- FePtP in P4/nmm, no. 129: r2SCAN average imaginary part of the interband relative permittivity (800–2500 nm) 31
- TiNbNi6 in P-6m2: r2SCAN average Bader volume of Ti 9.0 Å³, average Bader volume of Nb 12.2 Å³, average Bader volume of Ni 12.1 Å³